{"formula": "Co2FeGe", "sg": "Pm-3m", "xc": "PET-OMat-S (machine-learned potential)", "bulk elastic modulus [GPa]": 164}
{"formula": "tetragonal ordered In0.5Al0.5S", "sg": "I4/mcm", "xc": "PBEsol", "bulk elastic modulus [GPa]": 40}
{"formula": "orthorhombic ordered Mg0.5Zn0.5O", "sg": "Pmmn", "xc": "PBEsol", "bulk elastic modulus [GPa]": 173}
{"formula": "orthorhombic Hf2NiC", "sg": "Cmcm", "xc": "PBEsol", "bulk elastic modulus [GPa]": 193}
{"formula": "rhombohedral BaPd2Ga", "sg": "R-3m", "xc": "SevenNet-0 (machine-learned potential)", "bulk elastic modulus [GPa]": 57}
{"formula": "trigonal MgCd2HgTe4", "sg": "P3m1", "xc": "MACE-MPA-0+D3(BJ) (machine-learned potential)", "bulk elastic modulus [GPa]": 38}
{"formula": "Rb2Ag2CdHgSe4", "sg": "C222", "xc": "r2SCAN", "bulk elastic modulus [GPa]": 27}
{"formula": "Mn3Pt2Ni5", "sg": "Pmmm", "xc": "MACE-MPA-0 (machine-learned potential)", "remark": "doubtful: it relaxed to a cell whose proportions differ from the given one's by over 8%", "bulk elastic modulus [GPa]": 159}